Computed values

According to rev-vdW-DF2, an ordered monolayer of the amine C6H7N (R-NH2 → RNH2*, R = phenyl) on bare Ni(111) substrate (3.85 molecules per nm², 2 per cell) (remark: this kind of calculation missed its lab check) has a film thickness from the topmost atom of the uncoated substrate to the topmost atom of the monolayer, ignoring hydrogen of 5.3 Å.